First-principles data

- [In(C₃H₄N₂)(H₂O)₅]3+ cation in aqueous media, octahedral, singlet, ligand bound by 1 ring N, protonated at ring N; ligand, in any protonation state: imidazole: B3LYP-D4/C-PCM with 12 explicit outer waters In–N(ligand ring) bond length (mean) 2.189 Å, mean In–O(water) bond distance 2.213 Å, number of H-bonds donated by the solute to the outer waters 11, total number of HBs accepted from the outer solvating waters 2